Ag₇NbS₆ (space group P1) was studied in DFT (r2SCAN), where its mean electron mass equals 0.28 electron masses. Within r2SCAN+rVV10, Fr₂Li₂P₂S₆ (space group C2/m) is found to have a mean electron mass of 0.80 electron masses.